Computed values

hexagonal TaPtGa (P6$_{3}$/mmc) by DFT-r2SCAN → calculated band gap E$_{g}$ 0.00 eV
rhombohedral KLi$_{2}$As (R3m) by MVS → calculated band gap E$_{g}$ 0.99 eV
hexagonal Ta$_{2}$SiB (P6$_{3}$/mmc), lattice parameters set to Ta$_{2}$GaB values by HISS+SOC → calculated band gap E$_{g}$ 0.00 eV
hexagonal barium dibromide by PBE0 → calculated band gap E$_{g}$ 5.68 eV
tetragonal MgZn$_{3}$Se$_{4}$ (P$\bar{4}$m2), lattice parameters set to MgZn$_{3}$S$_{4}$ values by GW (G0W0 from HSE06) → calculated band gap E$_{g}$ 3.92 eV
orthorhombic W$_{3}$MoSe$_{4}$Te$_{4}$ (Pmm2) by r2SCAN+rVV10 → calculated band gap E$_{g}$ 0.98 eV
orthorhombic WV$_{3}$C$_{4}$ (Amm2), lattice parameters set to WSi$_{3}$C$_{4}$ values by DFT-HSE06 → calculated band gap E$_{g}$ 0.00 eV
orthorhombic ScGaAl$_{2}$N$_{4}$ (Cmmm), -1% isotropic strain within the (100) plane by DFT-HSE06 → calculated band gap E$_{g}$ 3.41 eV
monoclinic InZn$_{4}$Al$_{2}$ (C2/m) by DFT (LDA) → calculated band gap E$_{g}$ 0.00 eV
tetragonal NaLi$_{2}$AgI$_{4}$ (I$\bar{4}$2m), under uniaxial strain of -4.5% in the [110] direction by DFT-r2SCAN → calculated band gap E$_{g}$ 3.58 eV
orthorhombic AgCd$_{2}$GaSe$_{2}$S$_{2}$ (Fmm2) by vdW-DF3-opt2 → calculated band gap E$_{g}$ 0.58 eV
Ti5TaN6 (P-3m1) by DFT-PBEsol → calculated band gap E$_{g}$ 0.00 eV
Al3PAs2 (Imm2), -1.5% biaxial strain in the (001) plane by rSCAN → calculated band gap E$_{g}$ 1.64 eV
rhombohedral CdZnTe$_{2}$ (R3m), strained +6.75% in shear between [1$\bar{1}$00] and [0001] by DD-r2SCANH → calculated band gap E$_{g}$ 1.68 eV
trigonal In$_{2}$AlN$_{3}$ (P3m1), under uniaxial strain of -1.5% in the [0001] direction by revM11 → calculated band gap E$_{g}$ 6.88 eV
rhombohedral elemental bismuth, (11$\bar{2}$0) plane strained biaxially by +1.6%, remaining dimensions unchanged by DFT-HSE06 → calculated band gap E$_{g}$ 0.00 eV; vs expt.: unstrained Bi (R-3m): smallest direct gap = 0.01 eV (semimetal, gap at L point, approximate)